Simulation summary

Compound & Case & Functional & Remark & Result \\
\hline
reaction (MeCp)* → cyclo[C(CH2)CHCHCHCH]* + H* on Si-terminated HfSi(210) (axes b < c < a) & - & harmonic transition-state theory on optB88-vdW//rev-vdW-DF2 & the same calculation in rev-vdW-DF2 missed its lab check on barriers & log10 k$_{fwd}$ (s⁻¹) at 200 °C 2.0; log10 k$_{fwd}$ (s⁻¹) at 300 °C 3.8; log10 k$_{fwd}$ (s⁻¹) at 400 °C 5.1; base-10 logarithm of the per-site reverse rate constant in s⁻¹ at 300 °C and unit coverages 6.7 \\
Si$_{2}$H$_{6}$* → 2 SiH$_{3}$* over the (111) face of C54-structured TiSi$_{2}$, Si-terminated and bearing 10.3 CH$_{3}$ per nm² & supercell area of 1.36 nm² & harmonic transition-state theory on r²SCAN+rVV10//rev-vdW-DF2 & the same calculation in rev-vdW-DF2 missed its lab check on clean surfaces' barriers; the surface itself rearranges; the layer rearranges into a lower form than its reference; an adsorbed state may be short-lived; the layer has a lower arrangement that the search missed; the barrier may be too high, as the path starts above the reactants' lowest state; the program warned about an electronic state; counts from the reactant's rearranged layer; the top may be too high, as its layer is in a higher form than the reactant's; may include a further rebuilding of the surface; the barrier may be too low, as DFT didn't follow the whole path & log10 k$_{fwd}$ (s⁻¹) at 200 °C -21.5; log10 k$_{fwd}$ (s⁻¹) at 300 °C -15.0; log10 k$_{fwd}$ (s⁻¹) at 400 °C -10.4 \\
CH$_{3}$CNCH$_{3}$(a) → CH$_{3}$CNCH$_{2}$(a) + H(a) on CoSi$_{2}$(110)-Co/Si & - & harmonic transition-state theory on optB88-vdW//rev-vdW-DF2 & the same calculation in rev-vdW-DF2 missed its lab check on barriers & log10 k$_{fwd}$ (s⁻¹) at 200 °C 0.7; log10 k$_{fwd}$ (s⁻¹) at 300 °C 2.8; log10 k$_{fwd}$ (s⁻¹) at 400 °C 4.2; base-10 logarithm of the per-site reverse rate constant in s⁻¹ at 300 °C and unit coverages 6.6 \\
N$_{2}$_ads → 2 N_ads on Rh(211) (NH precoverage = 9.4 nm⁻²) & supercell area of 1.07 nm² & harmonic transition-state theory on optB88-vdW//rev-vdW-DF2 & the same calculation in rev-vdW-DF2 missed its lab check on clean surfaces' barriers; the barrier may be too high, as the path starts above the reactants' lowest state; the layer rearranges into a higher form than its reference, and a lower one may exist & log10 k$_{fwd}$ (s⁻¹) at 200 °C -19.1; log10 k$_{fwd}$ (s⁻¹) at 300 °C -13.8; log10 k$_{fwd}$ (s⁻¹) at 400 °C -10.1; log10 of the reactive uptake coefficient at 300 °C, excluding site blocking by the layer -26.6 \\
Al(N(CH$_{3}$)$_{2}$)2(ads) + CuI(ads) → Al(N(CH$_{3}$)$_{2}$)2I(ads) + Cu(ads) on η2-CuAl(001) with mixed Al/Cu termination, axes b < c < a & - & harmonic transition-state theory on rev-vdW-DF2 & this method missed its lab check on barriers & log10 of the forward reaction rate per site in s⁻¹ at unit coverages and 200 °C 4.0; log10 of the forward reaction rate per site in s⁻¹ at unit coverages and 300 °C 5.5; log10 of the forward reaction rate per site in s⁻¹ at unit coverages and 400 °C 6.5; base-10 logarithm of the per-site reverse rate constant in s⁻¹ at 300 °C and unit coverages 9.0 \\
TiF$_{4}$* + SiCl$_{3}$* -> TiF$_{3}$* + SiCl$_{3}$F* on Si/Ti-terminated Ti$_{5}$Si$_{3}$ (0001) & - & harmonic transition-state theory on r²SCAN+rVV10//rev-vdW-DF2 & the same calculation in rev-vdW-DF2 missed its lab check on barriers; run without spin, with rev-vdW-DF2's change with spin added; the program warned about an electronic state; the barrier may be too low, as DFT didn't follow the whole path; a much lower path may exist & log10 of the forward reaction rate per site in s⁻¹ at unit coverages and 200 °C -4.0; log10 of the forward reaction rate per site in s⁻¹ at unit coverages and 300 °C -1.0; log10 of the forward reaction rate per site in s⁻¹ at unit coverages and 400 °C 1.2; base-10 logarithm of the per-site reverse rate constant in s⁻¹ at 300 °C and unit coverages 3.0 \\
decomposition of Al(C$_{2}$H$_{5}$)$_{3}$* to Al(C$_{2}$H$_{5}$)$_{2}$* + C$_{2}$H$_{5}$* on CH$_{2}$CHCH$_{2}$-covered Al/Co-terminated CoAl(110) at 2.2 CH$_{2}$CHCH$_{2}$/nm² & supercell area of 0.91 nm² & harmonic transition-state theory on RPBE//rev-vdW-DF2 & an adsorbed state may be short-lived; no saddle, as the path falls straight to the products; may be too fast, as any rise to the separated fragments isn't counted; the reactant is unbound in this method, so this means little & log10 k$_{fwd}$ (s⁻¹) at 200 °C 6.4; log10 k$_{fwd}$ (s⁻¹) at 300 °C 7.2; log10 k$_{fwd}$ (s⁻¹) at 400 °C 7.8 \\
splitting of surface-bound CH$_{3}$CH(CH$_{3}$)NCCH$_{2}$ into surface-bound CH$_{3}$C(CH$_{3}$)NCCH$_{2}$ and one hydrogen adatom on the nickel/silicon-terminated (010) face of NiSi (b the shortest axis, c the longest) & - & harmonic transition-state theory on optB88-vdW//rev-vdW-DF2 & the same calculation in rev-vdW-DF2 missed its lab check on barriers & log10 k$_{fwd}$ (s⁻¹) at 200 °C 3.6; log10 k$_{fwd}$ (s⁻¹) at 300 °C 5.1; log10 k$_{fwd}$ (s⁻¹) at 400 °C 6.2; base-10 logarithm of the per-site reverse rate constant in s⁻¹ at 300 °C and unit coverages 5.9; log10 of the reaction probability per gas-surface collision at 300 °C 0.0 \\
fragmentation of surface-bound Si$_{3}$H$_{8}$ into SiH$_{3}$SiH$_{2}$ and SiH$_{3}$ adsorbates on Si-terminated NbSi$_{2}$(10-12) after preadsorption of 5.2 × 10¹⁴ I atoms/cm² & supercell area of 1.53 nm² & harmonic transition-state theory on RPBE//rev-vdW-DF2 & an adsorbed state may be short-lived; DFT didn't follow the whole path; the reactant is unbound in this method, so this means little & log10 k$_{fwd}$ (s⁻¹) at 200 °C -2.1; log10 k$_{fwd}$ (s⁻¹) at 300 °C 0.3; log10 k$_{fwd}$ (s⁻¹) at 400 °C 2.0 \\
reaction SiHCl$_{3}$* → SiHCl$_{2}$* + Cl* on Ni-terminated δ-Ni$_{2}$Si(100) (axes b < a < c) precovered with 2.9 PF$_{3}$ per nm² & supercell area of 1.05 nm² & harmonic transition-state theory on rev-vdW-DF2 & this method missed its lab check on clean surfaces' barriers; the layer rearranges into a higher form than its reference, and a lower one may exist; an adsorbed state may be short-lived; it may split as it lands & log10 k$_{fwd}$ (s⁻¹) at 200 °C 7.9; log10 k$_{fwd}$ (s⁻¹) at 300 °C 8.8; log10 k$_{fwd}$ (s⁻¹) at 400 °C 9.3 \\
reaction NiCp(NO)* → Ni(NO)* + (Cp)* on Al/Ni-terminated NiAl(110) precovered with 2.1 CH3CH(CH2)CH3 per nm² & supercell area of 0.94 nm² & harmonic transition-state theory on optB88-vdW//rev-vdW-DF2 & the same calculation in rev-vdW-DF2 missed its lab check on clean surfaces' barriers; a lower path may have been missed; DFT didn't follow the whole path; may be too fast, as any rise to the separated fragments isn't counted & log10 k$_{fwd}$ (s⁻¹) at 200 °C -12.2; log10 k$_{fwd}$ (s⁻¹) at 300 °C -7.7; log10 k$_{fwd}$ (s⁻¹) at 400 °C -4.5; log10 of the reactive uptake coefficient at 300 °C, excluding site blocking by the layer -4.0 \\
the reaction Ti(CH3)Cl3* + Al* → Ti(CH3)Cl2* + AlCl* on Al-terminated Al3Ti(110) & - & harmonic transition-state theory on RPBE//rev-vdW-DF2 & - & log10 of the forward reaction rate per site in s⁻¹ at unit coverages and 200 °C 4.9; log10 of the forward reaction rate per site in s⁻¹ at unit coverages and 300 °C 6.4; log10 of the forward reaction rate per site in s⁻¹ at unit coverages and 400 °C 7.4; base-10 logarithm of the per-site reverse rate constant in s⁻¹ at 300 °C and unit coverages 4.4 \\
elementary step MoI$_{4}$* + SiI$_{3}$* → MoI$_{3}$* + SiI$_{4}$* on Si-terminated Mo$_{5}$Si$_{3}$(110) & - & harmonic transition-state theory on rev-vdW-DF2 & this method missed its lab check on barriers; close to its periodic image, so may depend on the cell's size; the saddle is only one stage's, and another may be higher; a much lower path may exist; DFT didn't follow the whole path & log10 of the forward reaction rate per site in s⁻¹ at unit coverages and 200 °C -10.7; log10 of the forward reaction rate per site in s⁻¹ at unit coverages and 300 °C -6.5; log10 of the forward reaction rate per site in s⁻¹ at unit coverages and 400 °C -3.6 \\
Cl elimination from adsorbed RhCl₃ to adsorbed RhCl₂ on Si-terminated RhSi(011) (MnP-type, lattice axes b < a < c) carrying 8.2 I/nm² & surface cell area 1.58 nm² & harmonic transition-state theory on RPBE//rev-vdW-DF2 & the layer rearranges into a higher form than its reference, and a lower one may exist; the saddle has no imaginary mode on a rigid slab; may be too fast, as any rise to the separated fragments isn't counted & log10 k$_{fwd}$ (s⁻¹) at 200 °C 7.2; log10 k$_{fwd}$ (s⁻¹) at 300 °C 8.2; log10 k$_{fwd}$ (s⁻¹) at 400 °C 8.9 \\
SiH$_{3}$N(CH$_{3}$)$_{2}$* → SiH$_{2}$N(CH$_{3}$)$_{2}$* + H* on F-precovered, Si-terminated Mo$_{3}$Si(110) (14.8 F/nm²) & supercell area of 1.35 nm² & harmonic transition-state theory on r²SCAN+rVV10//rev-vdW-DF2 & the same calculation in rev-vdW-DF2 missed its lab check on clean surfaces' barriers; the surface itself rearranges; the layer rearranges into a lower form than its reference; an adsorbed state may be short-lived; it may split as it lands; counts from the reactant's rearranged layer; the top may be too high, as its layer is in a higher form than the reactant's; may include a further rebuilding of the surface; the saddle is mainly another motion than the bond's breaking; may be too fast, as any rise to the separated fragments isn't counted & log10 k$_{fwd}$ (s⁻¹) at 200 °C 3.7; log10 k$_{fwd}$ (s⁻¹) at 300 °C 5.2; log10 k$_{fwd}$ (s⁻¹) at 400 °C 6.2 \\
H loss from adsorbed CH$_{3}$CH$_{2}$OH to give CH$_{3}$CHOH* and H* on Mo(110) after preadsorption of 2.3 C5H5 per nm² & supercell area of 1.75 nm² & harmonic transition-state theory on r²SCAN+rVV10//rev-vdW-DF2 & the same calculation in rev-vdW-DF2 missed its lab check on clean surfaces' barriers & log10 k$_{fwd}$ (s⁻¹) at 200 °C 4.8; log10 k$_{fwd}$ (s⁻¹) at 300 °C 6.0; log10 k$_{fwd}$ (s⁻¹) at 400 °C 7.0; base-10 logarithm of the per-site reverse rate constant in s⁻¹ at 300 °C and unit coverages 0.6 \\
reaction Ir(C2H4)(Cp)* → Ir(Cp)* + C2H4* on Ir(211) & - & harmonic transition-state theory on rev-vdW-DF2 & this method missed its lab check on barriers; an adsorbate's ring lies on the surface, and has nearly left its metal & log10 k$_{fwd}$ (s⁻¹) at 200 °C 11.1; log10 k$_{fwd}$ (s⁻¹) at 300 °C 11.5; log10 k$_{fwd}$ (s⁻¹) at 400 °C 11.9 \\
reaction Si2H6* → 2 SiH3* on Ru/Si-terminated CsCl-type RuSi(110) precovered with 7.2 Cl per nm² & supercell area of 0.97 nm² & harmonic transition-state theory on optB88-vdW//rev-vdW-DF2 & the same calculation in rev-vdW-DF2 missed its lab check on clean surfaces' barriers; the surface itself rearranges; the layer rearranges into a higher form than its reference, and a lower one may exist & log10 k$_{fwd}$ (s⁻¹) at 200 °C 4.9; log10 k$_{fwd}$ (s⁻¹) at 300 °C 6.2; log10 k$_{fwd}$ (s⁻¹) at 400 °C 7.1; base-10 logarithm of the per-site reverse rate constant in s⁻¹ at 300 °C and unit coverages 6.0 \\
fragmentation of adsorbed Si$_{2}$Cl$_{6}$ into adsorbed SiCl$_{2}$SiCl$_{3}$ and one chlorine adatom on the Si-terminated (112) face of tetragonal MoSi$_{2}$ with silicon predeposited at an areal density of 16.9 atoms/nm² & supercell area of 1.24 nm² & harmonic transition-state theory on optB88-vdW//rev-vdW-DF2 & the same calculation in rev-vdW-DF2 missed its lab check on clean surfaces' barriers; the surface itself rearranges; the layer rearranges into a lower form than its reference; the layer has a lower arrangement that the search missed; counts from the reactant's rearranged layer; DFT didn't follow the whole path; may be too fast, as any rise to the separated fragments isn't counted & log10 k$_{fwd}$ (s⁻¹) at 200 °C 9.5; log10 k$_{fwd}$ (s⁻¹) at 300 °C 10.0; log10 k$_{fwd}$ (s⁻¹) at 400 °C 10.3 \\
surface reaction CH$_{2}$C(CH)N* → CH$_{2}$CCH* + N* over θ-CuAl$_{2}$(101) (Al/Cu termination) & - & harmonic transition-state theory on optB88-vdW//rev-vdW-DF2 & the same calculation in rev-vdW-DF2 missed its lab check on barriers; the surface itself rearranges & log10 k$_{fwd}$ (s⁻¹) at 200 °C 4.8; log10 k$_{fwd}$ (s⁻¹) at 300 °C 6.5; log10 k$_{fwd}$ (s⁻¹) at 400 °C 7.6; base-10 logarithm of the per-site reverse rate constant in s⁻¹ at 300 °C and unit coverages 4.2 \\
the reaction CH3NN* → CH2NN* + H* on Pt(111) & - & harmonic transition-state theory on RPBE//rev-vdW-DF2 & - & log10 k$_{fwd}$ (s⁻¹) at 200 °C -1.1; log10 k$_{fwd}$ (s⁻¹) at 300 °C 1.2; log10 k$_{fwd}$ (s⁻¹) at 400 °C 2.8; base-10 logarithm of the per-site reverse rate constant in s⁻¹ at 300 °C and unit coverages 2.5 \\
splitting of SiBr(CH$_{3}$)$_{3}$* into co-products SiBr(CH$_{3}$)$_{2}$* and CH$_{3}$* on the (110) face of tungsten & - & harmonic transition-state theory on RPBE//rev-vdW-DF2 & only an estimate, as no saddle converged; further bonds break past the saddle & log10 k$_{fwd}$ (s⁻¹) at 200 °C -1.7; log10 k$_{fwd}$ (s⁻¹) at 300 °C 0.9; log10 k$_{fwd}$ (s⁻¹) at 400 °C 2.8; log10 of the reaction probability per gas-surface collision at 300 °C -16.3 \\
Al(CH$_{3}$)$_{3}$Cl* → Al(CH$_{3}$)$_{3}$* + Cl* on C-precovered, Al-terminated Al$_{3}$Ta(110) (8.6 C/nm²) & supercell area of 1.4 nm² & harmonic transition-state theory on optB88-vdW//rev-vdW-DF2 & the same calculation in rev-vdW-DF2 missed its lab check on clean surfaces' barriers; the surface itself rearranges; the layer rearranges into a lower form than its reference; the layer has a lower arrangement that the search missed; counts from the reactant's rearranged layer; may include a further rebuilding of the surface & log10 k$_{fwd}$ (s⁻¹) at 200 °C 9.9; log10 k$_{fwd}$ (s⁻¹) at 300 °C 10.6; log10 k$_{fwd}$ (s⁻¹) at 400 °C 11.1 \\
the reaction CH2NH2* → CH2* + NH2* on Al-terminated Ni2Al3(10-11) & - & harmonic transition-state theory on rev-vdW-DF2 & this method missed its lab check on barriers & log10 k$_{fwd}$ (s⁻¹) at 200 °C 0.7; log10 k$_{fwd}$ (s⁻¹) at 300 °C 3.1; log10 k$_{fwd}$ (s⁻¹) at 400 °C 4.8; base-10 logarithm of the per-site reverse rate constant in s⁻¹ at 300 °C and unit coverages -7.5 \\